Calculated properties

Formula  Symmetry  Method  Result
MnUTe$_3$  Cmcm  r2SCAN+rVV10  mean Bader basin volume (Mn) 13.4 Å³; mean Bader basin volume (U) 22.6 Å³; mean Bader basin volume (Te) 34.9 Å³
AcTeCl  Pnma  r2SCAN+rVV10  field gradient Vzz (Ac) 4.97 ×10²¹ V/m²; field gradient's asymmetry (Ac) 0.03; field gradient Vzz (Te) -7.92 ×10²¹ V/m²; field gradient's asymmetry (Te) 0.04; field gradient Vzz (Cl) 2.79 ×10²¹ V/m²; field gradient's asymmetry (Cl) 0.21
Ni$_6$InBi  P4/mmm  DFT-r2SCAN  interband ε2 (3 eV) 9.0; interband ε2 (5 eV) 9.2
La2PdCu  Amm2  DFT-r2SCAN  volume 26 Å³/atom
Ca$_2$NbN$_3$  Cmce  DFT-r2SCAN  volume 16 Å³/atom
Ni$_2$RhCu$_5$  C2/m  DFT-r2SCAN  mean Bader charge (Ni) 0.01 e; mean Bader charge (Rh) -0.35 e; mean Bader charge (Cu) 0.06 e
Ba3MgIn  Cmcm  DFT-r2SCAN  interband ε2 (0.5 eV) 51; interband ε2 (0.75 eV) 39; interband ε2 (1 eV) 30; interband ε2 (1.25 eV) 20; interband ε2 (1.5 eV) 15; interband ε2 (2 eV) 12
NiRh3Ir  P-1  DFT-r2SCAN  plasma frequency 5.11 eV; rms Fermi velocity 3.26 ×10⁵ m/s; resistivity times mean free path 6.88 ×10⁻¹⁶ Ω m²; lowest plasma frequency 4.88 eV; highest plasma frequency 5.39 eV; resistivity times mean free path along best axis 6.40 ×10⁻¹⁶ Ω m²